- hexagonal boron nitride, H–vacancy complex (H_i–V_N), at the measured lattice, charge +1, spin 1/2, about Cs symmetry, nucleus: H with 1 B at 1.22 Å, part of the defect, 2.07 Å from the atom with the most spin: PBEsol on HSE06 geometries (remark: this charge is never the stable one) isotropic ¹H hyperfine coupling a 174 MHz, axial ¹H hyperfine coupling b (A∥ = a + 2b) 12.3 MHz, net spin on the atom (in its Voronoi cell) 0.132 electrons
- 3C-SiC (F-43m) with N on 6.25% of the C sites (3.0×10²¹ cm⁻³), periodic array of neutral dopants, at the undoped r2SCAN lattice: DFT (r2SCAN) (remark: not checked against measurements) mean linear lattice strain if the cell were freed -0.288 %, linear lattice strain per dopant density -0.95 Å³, calculated change in the band gap from the dopants' lattice strain alone -0.006 eV
- amorphous Ga-Zn oxide (Ga:Zn = 1:2), Ga atom (bonded to 4 O at 1.79 to 1.92 Å), defect-free, quenched sample 2: LAK on r²SCAN geometries (remark: such values missed their lab check; a learned potential made the glass) quadrupole coupling C_Q of ⁷¹Ga 19.4 MHz
- single Ge_Al defect 4.0 Å beneath the Al-terminated Al3Ta(110) surface: RPBE on rescaled rev-vdW-DF2 geometries (remark: the same calculation in rev-vdW-DF2 missed its lab check on pure metals) substitution energy (Ge taken from solid Ge, Al returned to solid Al) 0.47 eV